According to r2SCAN+rVV10, glassy InSe (atomic ratio In:Se = 9:91) has a ΔE_form of -0.049 eV/atom. At the r2SCAN + spin-orbit coupling level, Al2CrLa3O9 in P-3m1 shows a magnetocrystalline anisotropy energy per unit volume of 0.011 MJ/m³. According to r2SCAN meta-GGA, the Mössbauer signal from 197Au nuclei in Ag3Au2Sr3 in Cmcm has a Mössbauer quadrupole splitting of gold of 1.68 mm/s, a principal component of the electric field gradient at the gold site of 15.8 ×10²¹ V/m² and a quadrupole asymmetry parameter for gold of 0.14. According to r2SCAN+rVV10, a Pb(111) coating on CaF2(111) has an interfacial spacing d of 3.03 Å. According to r2SCAN+U, Na2Co(SeO4)2·2H2O in P-1 (at 300 kelvin) has a heat-capacity-weighted anharmonic linewidth (% of frequency) of 3.9. According to r2SCAN meta-GGA, Ba2IrO6Pt in C2/m has a magnitude of ms(Ir) with SOC of 0.87 μB. According to r2SCAN meta-GGA, the 193Ir Mössbauer spectrum of SrScIr4 in F-43m has a Mössbauer quadrupole splitting of iridium of -3.43 mm/s, a principal component of the electric field gradient at the iridium site of -22.3 ×10²¹ V/m² and a quadrupole asymmetry parameter for iridium of 0.00. According to r2SCAN + spin-orbit coupling, Al2MnRh in P4/mmm has an orbital moment of Mn for c-axis magnetisation of 0.022 μB and an orbital magnetic moment of manganese with spins along the b axis of 0.023 μB. According to r2SCAN meta-GGA, Ca5NZn2 in Pnma has a principal component of the electric field gradient at the nitrogen site of 0.44 ×10²¹ V/m², a quadrupole asymmetry parameter for nitrogen of 0.44, a modulus of the nitrogen nuclear quadrupole coupling e²Qq/h of 0.216 MHz and a N NQR frequency ν_NQR (highest line) of 0.186 MHz. According to r2SCAN with HSE06 band edges, Yb3Si5 on top of F-terminated diamond(001) (remark: this method failed its lab check) has a Schottky barrier to the conduction band of 0.34 eV and a Schottky barrier to the valence band of 4.96 eV. At the r2SCAN meta-GGA level, MnSc4Zn in P-1 shows a modulus of the zinc nuclear quadrupole coupling e²Qq/h of 5.24 MHz and a Zn NQR frequency ν_NQR (highest line) of 1.49 MHz. According to r2SCAN + spin-orbit coupling, holes in LaCuSn in P63/mmc (remark: The undoped crystal's own electrons and holes change the coefficient by 10 μV/K or more up to 10²⁰ per cm³ at 300 K, up to 10²¹ at 600 K and up to 10²¹ at 900 K, and the second set's often at heavier doping and lower temperature too. Those values, of which some even have their sign reversed, hang on the overlap, and on giving electrons and holes the same relaxation time. r2SCAN can close a real gap. HSE06 gives these bands no gap) has a maximum S²σ/τ at 900 K of 0.82 ×10¹⁰ W/(m K² s). According to r2SCAN meta-GGA, B4CrMo3 in Amm2 has a spin wave stiffness parameter Dsw of 334 meV Å² and an exchange stiffness of 3.0 pJ/m. At the r2SCAN meta-GGA level, the Mössbauer signal from 189Os nuclei in Ba3O9Os2Zn in P6_3/mmc shows an osmium nuclear quadrupole coupling e²Qq of 1.77 mm/s, a principal component of the electric field gradient at the osmium site of 2.48 ×10²¹ V/m² and a quadrupole asymmetry parameter for osmium of 0.03. At the GW (G0W0 from r2SCAN) level, stannite CuInSe4Zn2 shows a theoretical band gap of 1.50 eV. According to r2SCAN with HSE06 band edges, the Ca_Al defect in brownmillerite C2A (Wyckoff position 4a at (0, 0, 0.49), chemical potentials most favourable to the defect) (remark: further charges may be stable) has an E_form (EF at midgap) of 0.91 eV. According to r2SCAN+rVV10, the Mössbauer signal from 197Au nuclei in Au2Rb2Te4U in C2/m has a Mössbauer quadrupole splitting of gold of 4.23 mm/s, a principal component of the electric field gradient at the gold site of 39.3 ×10²¹ V/m² and a quadrupole asymmetry parameter for gold of 0.29. At the r2SCAN + spin-orbit coupling level, Co3Ru in I4/mmm shows a magnetocrystalline anisotropy energy per unit volume of -0.21 MJ/m³ and a magneto-crystalline anisotropy energy E_MCA of -0.016 meV per magnetic atom. According to r2SCAN meta-GGA, Al5Cr in R-3c has a paramagnetic Curie temperature θp of -1200 K. According to r2SCAN+rVV10, monoclinic TaSb2(001) on top of rhombohedral B(10-11) (remark: this method failed a lab check: work of separation) has a work per unit area to separate the interface into two free surfaces of 3.25 J/m². At the r2SCAN meta-GGA level, PmSm4N5 in I4 shows a formation energy per atom of -1.72 eV/atom. According to r2SCAN meta-GGA, Au3Ga6La2 in P-62m has a modulus of the gold nuclear quadrupole coupling e²Qq/h of 53.3 MHz and an Au NQR frequency ν_NQR (highest line) of 28.3 MHz. According to r2SCAN + spin-orbit coupling, CoSn in P6_3/mmc has a μ_orb of Sn (spins ∥ [210]) of 0.000 μB and an orbital magnetic moment of tin with spins along the b axis of -0.003 μB. At the HSE06 hybrid DFT level, W on As's site in AuAsO4 in C2/c shows an acceptor level (0/-1) above Ev of 2.92 eV and an acceptor level (0/-1) below Ec of 0.80 eV. At the r2SCAN + spin-orbit coupling level, Fe(C4H4N8)(SCN)2·2H2O in P-1 (remark: The undoped crystal's own electrons and holes change the coefficient by 10 μV/K or more up to 10¹⁹ per cm³ at 600 K and up to 10²⁰ at 900 K, and the second set's often at heavier doping and lower temperature too. Those values hang on the gap, and on giving electrons and holes the same relaxation time. r2SCAN usually makes a gap too narrow; The holes are so heavy that they may hop rather than move in bands, which the calculation assumes) shows an undoped thermopower at 300 K with ∇T along the direction of best electrical conduction of 637 μV K⁻¹ and an intrinsic Seebeck coefficient along the second most conductive axis at 300 K of -577 μV K⁻¹. According to r2SCAN+rVV10 and r2SCAN, AsGa3Se2Te in Cm has a hole polaron effective mass of 0.42 m_0. According to r2SCAN+U+rVV10, AsF2Mn in P2_1/m has a volume per atom of 18.1 A^3/atom. At the r2SCAN+rVV10 level, CaIrSn in P4/nmm shows a principal component of the electric field gradient at the iridium site of 2.28 ×10²¹ V/m² and a quadrupole asymmetry parameter for iridium of 0.00. According to r2SCAN with HSE06 band edges, the O_i defect in brannerite-type cadmium metavanadate in C2/m (growth conditions most conducive to defect formation) has a formation energy at the VBM for charge state +4 of -0.84 eV and a formation energy at the VBM for charge state +3 of -0.70 eV. According to r2SCAN+rVV10, Pn-3m Cu2O(110) on Fddd InOF(101) has a work per unit area to separate the interface into two free surfaces of 1.04 J/m² and a dipole potential step across the interface of -0.58 eV. According to r2SCAN+U, CeHg2I8Rb in P-1 has a modulus of the mercury nuclear quadrupole coupling e²Qq/h of 289 MHz and a Hg NQR frequency ν_NQR (highest line) of 162 MHz. At the HSE06 + spin-orbit coupling level, an InxAl1−xP (x = 0.5625)/AlAs heterostructure on a (110) GaAs substrate shows a ΔEc (AlAs relative to In0.5625Al0.4375P) of -0.068 eV.